DFT-PBEsol predicts that monoclinic Al4GaInN6 in Cm (-0.75% strain applied along the [010] axis) has a maximum distance from N to its first-shell neighbors of 2.111 angstrom and a ⟨ε_⊥⟩ of 0.192 %. DFT-r2SCAN predicts that monoclinic ordered Al0.25In0.75N in Cm (ε_biax = -0.75% in the (010) plane) has a maximum distance from N to its first-shell neighbors of 2.215 angstrom and an out-of-plane strain normal to (010) of 0.646 %. DFT-PBE gives orthorhombic LiSiNO in Pca21 (-3.6% strain applied along the [010] axis) a maximum distance from N to its first-shell neighbors of 1.776 angstrom and a ⟨ε_⊥⟩ of 0.582 %. DFT-r2SCAN gives Ta2Nb3C2N3 in Amm2 (+2% biaxial strain in the (001) plane) a maximum distance from N to its first-shell neighbors of 2.299 angstrom and an out-of-plane strain normal to (001) of -1.129 %.